Simulation summary

r2SCAN meta-GGA predicts that Hf3Au4In5 (P-43m) (temperature: 940, phases: both) has a volume of the crystal at 940 K, by ab initio dynamics of 23.40 Å³ per atom.